Simulation summary

[r²SCAN+rVV10 with HSE06 band edges] PtSi (101) contact on InGaSb2 (100) [zincblende (110)] (remark: this method failed a lab check: a barrier's change between two metals on one substrate): φBn = -0.24 eV, φBp = 0.35 eV
[r²SCAN with HSE06 band edges] Mg/ZnO (10-10) Schottky contact (remark: this method failed its lab check): φBn = 0.11 eV, φBp = 2.39 eV